DFT results

crystal	space group	method	E_form [eV/atom]
Cs2Hg3S4	Ibam	HSE06 hybrid DFT	-0.69